Calculated properties

crystal & case & method & remark & result \\
\hline
amorphous Ga-Zn oxide (Ga:Zn = 2:1) & O atom (of those within 4 Å) whose 1s level changes most at an O vacancy (charge +2) & r²SCAN with half a core hole & such values missed their lab check; a learned potential made the glass; some sites include a lasting rearrangement of the glass & 1σ(E$_{centroid}$) for O K-edge XAS over 34 sites 0.26 eV; O K-edge XAS centroid (528–548 eV, 1 eV broadening, calibrated to the measured ZnO peak), averaged over the 14 sites bonded to 2 Ga and 1 Zn 539.09 eV; O K-edge XAS centroid (528–548 eV, 1 eV broadening, calibrated to the measured ZnO peak), averaged over the 3 sites bonded to 2 Ga and 2 Zn 539.08 eV; center of gravity of the O K-edge absorption from 528 to 548 eV (mean of the 9 sites coordinated to 3 Ga, 1 eV broadening, energy scale calibrated to the measured ZnO peak) 539.17 eV; O K-edge XAS centroid (528–548 eV, 1 eV broadening, calibrated to the measured ZnO peak), averaged over the 3 sites bonded to 3 Ga and 1 Zn 539.25 eV; O K-edge XAS centroid (528–548 eV, 1 eV broadening, calibrated to the measured ZnO peak), averaged over the 3 sites bonded to 1 Ga and 3 Zn 538.80 eV \\
amorphous mixed oxide of indium, gallium and zinc in the atomic proportions 2:1:1 & O atom (of those within 4 Å) whose 1s level changes most at an O vacancy (charge +2) & LAK with a full core hole on r²SCAN geometries & such values missed their lab check; a learned potential made the glass; some sites aren't minima in HSE06; some sites include a lasting rearrangement of the glass & 1σ(E$_{centroid}$) for O K-edge XAS over 34 sites 0.26 eV; O K-edge XAS centroid (528–548 eV, 1 eV broadening, calibrated to the measured ZnO peak), averaged over the 4 sites bonded to 2 In and 1 Ga 538.36 eV; mean O K-edge centroid energy for O bonded to 2 In, 1 Ga and 1 Zn (4 sites, 528–548 eV window, 1 eV broadening, calibrated against the experimental ZnO peak) 538.58 eV; O K-edge XAS centroid (528–548 eV, 1 eV broadening, calibrated to the measured ZnO peak), averaged over the 3 sites bonded to 2 In and 2 Zn 538.33 eV; O K-edge XAS centroid (528–548 eV, 1 eV broadening, calibrated to the measured ZnO peak), averaged over the 3 sites bonded to 3 In and 1 Ga 538.33 eV; mean O K-edge centroid energy for O bonded to 1 In, 1 Ga and 1 Zn (6 sites, 528–548 eV window, 1 eV broadening, calibrated against the experimental ZnO peak) 538.51 eV \\